Computed values

formula & symmetry & system & lab value & method & remark & result \\
\hline
Sr4Ti3O10 & I4/mmm & -0.5% biaxial strain in the (001) plane & unstrained Sr4Ti3O10 (I4/mmm): static permittivity 76.1 (ceramic, at 2.2 GHz) & r²SCAN & - & low-frequency dielectric constant 169 \\
CdPbMgO2ICl & Cm, no. 8 & - & - & r²SCAN & - & average Mg-site bond length (3 nearest neighbors) 2.038 Å \\
Nb2HfSrO8 & P-3m1, no. 164 & at the lattice parameters of SrHfV2O8 & - & r²SCAN & - & mean nearest-neighbour distance 1.898 Å; average Nb-site bond length (4 nearest neighbors) 1.823 Å \\
ScLaP2 & R-3m, no. 166 & - & - & r²SCAN & - & average DOS within approximately ±0.2 eV of the Fermi level 0.088 states/eV per atom \\
VIr & Pmma & on the lattice of CrIr & - & PBEsol & - & lowest optical phonon frequency at Γ (imaginary shown as negative) 93.50 cm^-1 \\
ZnCaPH & R-3m, no. 166 & - & - & PBEsol & - & atomic volume 16 Å³/atom \\
Cu4Au5 & I4/mmm, no. 139 & - & - & HSE06 & doubtful: it relaxed to a cell whose proportions differ from the given one's by over 8% & calculated E_gap 0.0 eV \\
MnInSn & I4mm & - & - & MACE-MPA-0 (machine-learned potential) & - & formation energy from the elements 0.2 eV atom⁻¹ \\
PtCoMg2Sb2 & P-4m2, no. 115 & - & - & PBEsol & doubtful & E_mix (ref. MgCoSb and MgPtSb, both F-43m) -4.933 meV/atom \\
Si5C & P3m1 & at 2 GPa & - & HSEsol & - & calculated E_gap 0.0 eV \\
Zn3BeAt8 & C2, no. 5 & - & - & rVV10 & - & atomic volume 39 Å³/atom \\
VAg3S2Se2 & Cmm2, no. 35 & - & - & SevenNet-0 (machine-learned potential) & - & Voigt–Reuss–Hill shear modulus 5.86 GPa; E_VRH 15.73 GPa; isotropic Poisson ratio (VRH) 0.343; longitudinal sound velocity v_l (polycrystalline) 2.374 km s⁻¹; polycrystalline transverse sound velocity 1.162 km s⁻¹; Debye temperature from elastic constants 127.1 K \\
CuCdSr4P2As2 & Pm, no. 6 & - & - & MACE-MPA-0 (machine-learned potential) & - & atomic volume 29 Å³/atom \\
ordered In0.6Ga0.2Al0.2Sb & Cm, no. 8 & - & - & PBEsol & - & atomic volume 32 Å³/atom \\
ordered In0.25Al0.75Sb & P3m1, no. 156 & - & - & HSE06 & - & calculated E_g (direct) 1.183 eV \\
Ag2AsGaO4 & P-3m1, no. 164 & - & - & r²SCAN & without LO-TO splitting & highest-frequency Γ mode without LO–TO splitting 664 cm^-1 \\
Pt3S4Se2 & P3m1, no. 156 & - & - & MGGAC & - & calculated E_g (direct) 1.165 eV \\
NaGeSb & P6_3mc, no. 186 & (0001) plane strained biaxially by -1% & - & HSEsol+SOC & - & calculated E_g (direct) 1.245 eV; strain energy E_s 1.602 meV/atom; avg. in-plane stress (+ = tension) -0.960 GPa \\
BaSr2Zn3O6 & C2 & - & - & HSE06 & - & formation energy from the elements -2.1 eV atom⁻¹ \\
MgNb2Ni3 & P4/mmm & +1.6% biaxial strain in the (001) plane & - & PET-OMAD-S (machine-learned potential) & - & lowest optical phonon frequency at Γ (imaginary shown as negative) 86.50 cm^-1 \\
Ga2Zn3Se6 & R3, no. 146 & uniaxial strain ∥ [0001]: +1% & - & PBEsol & - & lowest optical phonon frequency at Γ (imaginary shown as negative) 52.44 cm^-1 \\
K2RbH3 & Immm, no. 71 & - & - & r²SCAN+D4 & - & atomic volume 25 Å³/atom \\
Rh5Sn & Cmmm & - & - & HSE06 & - & formation energy from the elements -0.3 eV atom⁻¹ \\
Cu4AgLi5 & Cmmm, no. 65 & uniaxial strain ∥ [100]: -1.5% & - & PBEsol & without LO-TO splitting & highest-frequency Γ mode without LO–TO splitting 454 cm^-1 \\
BeSr2P2 & Cmc2_1, no. 36 & - & - & PBEsol & - & incompressibility 49 GPa \\
AuAgBa2O4 & C2/m, no. 12 & strained +2.25% in shear between [100] and [001] & - & PBE0+SOC & - & lowest optical phonon frequency at Γ (imaginary shown as negative) 45.41 cm^-1 \\
CaLi2AlS4 & I-42m & - & - & r²SCAN & - & atomic volume 20 Å³/atom \\
AlCuRu2 & Pmmm, no. 47 & at the lattice parameters of Pt2CuAl & - & r²SCAN & - & mean nearest-neighbour distance 2.631 Å; average Ru-site bond length (12 nearest neighbors) 2.702 Å \\
WGaScO6 & P-31c, no. 163 & at the lattice parameters of ScInWO6 & - & HSE06 & - & lowest optical phonon frequency at Γ (imaginary shown as negative) -125.0 cm^-1 \\
CrTi4 & I4/m, no. 87 & (001)-plane biaxial strain: +3%, cell clamped out of plane & - & HSE06 & - & average DOS within approximately ±0.2 eV of the Fermi level 0.667 states/eV per atom; strain energy E_s 24.89 meV/atom; avg. in-plane stress (+ = tension) 7.891 GPa \\
BaSrCu2As2 & P-3m1 & on the lattice of BaSrPt2As2 & - & r²SCAN & - & mean nearest-neighbour distance 2.788 Å; average Cu-site bond length (3 nearest neighbors) 2.480 Å \\
TiZr2Te6 & R-3, no. 148 & - & - & r²SCAN+rVV10 & - & mass density 6.175 g/cc; mean nearest-neighbour distance 2.822 Å; cell length a 6.801 Å; c-axis length 20.06 Å; average Zr-site bond length (6 nearest neighbors) 2.890 Å \\